First-principles data

- CuAu-ordered GaAlAs2 (space group P-4m2), interstitial H, an ordered alloy: DD-RSH-CAM closest hydrogen–arsenic distance, charge state +1 1.53 Å, closest hydrogen–aluminum distance, charge state -1 1.81 Å